BH₃ on the (211) surface of iridium precovered with 14.6 fluorine atoms per nm², simulation cell of 1.09 nm² in the surface plane by rev-vdW-DF2 (remark: this method missed its lab check on clean surfaces; the layer rearranges into a higher form than its reference, and a lower one may exist; the layer has a lower arrangement that the search missed) → E_ads (negative if bound) -1.71 eV
adsorbed AlH₂F on the Al-terminated ZrAl₃(110) slab in the D0₂₃ structure by RPBE//rev-vdW-DF2 (remark: the same calculation in rev-vdW-DF2 missed its lab check) → E_ads (negative if bound) -1.61 eV, formation energy, ΔE_form, using solid Al, HF gas and H₂ gas as references -2.02 eV
Ni(Me-amd)2 adsorbed on Al/Ni-terminated NiAl(110) precovered with 2.4 Me-amd per nm², 1.64 nm² cell, Me-amd: N,N'-dimethylacetamidinate by rev-vdW-DF2 (remark: this method missed its lab check on clean surfaces; an adsorbed state may be short-lived) → E_ads (negative if bound) -1.69 eV
SiH₄ adsorbed on Si-terminated NbSi₂(10-12) with 13.7 × 10¹⁴ atoms/cm² of predeposited Si, simulation cell of 1.53 nm² in the surface plane by r²SCAN+rVV10//rev-vdW-DF2 (remark: the same calculation in rev-vdW-DF2 missed its lab check on clean surfaces; the layer has a lower arrangement that the search missed) → E_ads (negative if bound) -0.27 eV
hexafluorobutadiene adsorbed on fluorinated anatase TiO2(101), with 5.2 terminal F and 5.2 bridging F per nm², coverage 0.86 per nm², intact by RPBE-D3//r²SCAN+rVV10 (remark: not checked against measurements; the gap nearly closes, so it's sensitive to the cell and method) → adsorption energy E_ads (negative = exothermic) -0.29 eV
Zr(NMe2)4 adsorbed on a free monolayer of h-BN, coverage 0.74 per nm², intact by r²SCAN+rVV10 (remark: not checked against measurements) → adsorption energy E_ads (negative = exothermic) -0.70 eV
AsH₃/monolayer WSe₂, freestanding, undissociated, 0.66 molecules/nm² by r²SCAN+rVV10 (remark: not checked against measurements) → adsorption energy E_ads (negative = exothermic) -0.19 eV
CH3Cl adsorbed on Mo/Si-terminated tetragonal MoSi2(110) by optB88-vdW//rev-vdW-DF2 (remark: the same calculation in rev-vdW-DF2 missed its lab check) → E_ads (negative if bound) -0.76 eV, formation energy referenced to gas-phase CH₄, HCl and H₂ 0.07 eV